Cs2CaSiO4 (P21/m, #11) / DD-r2SCANH with spin-orbit coupling / DD-r²SCANH Eg(min. direct) − Eg(fundamental) 0.00 eV
Ga2TeS2 (I41md) / DD-r2SCANH with spin-orbit coupling / DD-r²SCANH Eg(min. direct) − Eg(fundamental) 0.08 eV